[HSE06 on r²SCAN geometries] a-InGaO (In:Ga = 1:5), O atom (bonded to 2 In and 2 Ga; 2.78 Å from the defect) at an O vacancy (charge +2; the missing O was bonded to 1 In and 2 Ga; nearest metals Ga at 2.0 Å, In at 2.4 Å, Ga at 2.5 Å, Ga at 3.4 Å and Ga at 3.7 Å) (remark: such values missed their lab check; a learned potential made the glass; the structure isn't a minimum in HSE06; includes a lasting rearrangement of the glass): ¹⁷O QCC (C_Q) = -3.28 MHz